an isolated pair of neutral Lu and Hg atoms, lowest electronic state found, head-on collision, by centre-of-mass energy by scalar-relativistic PBE0 (remark: not checked against measurements) => distance of closest approach at 1 eV 2.355 Å, distance of closest approach at 3 eV 2.137 Å, distance of closest approach at 10 eV 1.840 Å, distance of closest approach at 30 eV 1.551 Å, distance of closest approach at 100 eV 1.252 Å, distance of closest approach at 300 eV 1.005 Å
isolated neutral Si–Ti atom pair, lowest state found, impact parameter b = 0, vs. Ecm by scalar-relativistic CCSD(T) (remark: not checked against measurements; a point of its curve is missing) => distance of closest approach at 1 eV 1.734 Å, distance of closest approach at 3 eV 1.624 Å
isolated neutral Ta–Hg atom pair, lowest state found, impact parameter b = 0, vs. Ecm by scalar-relativistic LDA (remark: not checked against measurements; lacks spin-orbit coupling, which matters here) => distance of closest approach at 1 eV 2.177 Å, distance of closest approach at 3 eV 2.027 Å, distance of closest approach at 10 eV 1.789 Å, distance of closest approach at 30 eV 1.536 Å, distance of closest approach at 100 eV 1.254 Å
isolated neutral Tc–Re atom pair, lowest state found, impact parameter b = 0, vs. Ecm by scalar-relativistic ωB97M-V (remark: not checked against measurements) => distance of closest approach at 300 eV 0.943 Å, distance of closest approach at 1000 eV 0.717 Å, distance of closest approach at 3000 eV 0.528 Å
isolated neutral Lu–Ta atom pair, lowest state found, impact parameter b = 0, vs. Ecm by scalar-relativistic Hartree-Fock (remark: not checked against measurements; lacks spin-orbit coupling, which matters here) => distance of closest approach at 1 eV 2.192 Å, distance of closest approach at 3 eV 2.021 Å, distance of closest approach at 10 eV 1.749 Å, distance of closest approach at 30 eV 1.483 Å, distance of closest approach at 100 eV 1.203 Å
isolated neutral P–Mn atom pair, lowest state found, impact parameter b = 0, vs. Ecm by scalar-relativistic CCSD(T) (remark: not checked against measurements) => distance of closest approach at 3000 eV 0.3015 Å